FS2SbSr (space group No. 2)
functional: r²SCAN+rVV10
hole effective mass at 16 degrees from the crystallographic a direction: 1.8 m_0
effective mass of holes at 16° to the b-axis: 2.9 m_0
mh* (⊥ ab plane): 22 m_0

BaSSrTe (space group No. 160)
functional: r²SCAN+rVV10
hole eff. mass (ab plane): 0.67 m_0
effective mass of holes in the c direction: 1.3 m_0